Simulation summary

crystal  space group  method  computed energy gap [eV]
Ga<sub>2</sub>InN<sub>3</sub>  P-3m1  PBE  0.3
SrAl<sub>2</sub>HfO<sub>6</sub>  Imm2  HSE06@PBE  5.9